Calculated properties

compound, symmetry, system, method, N(E) within ~0.2 eV of E_F [states/eV per atom]
rhombohedral BaPdC2O6, R-3m, -, PBEsol, 0.216
NiCu5, Cmmm, at 5 GPa, WC, 0.375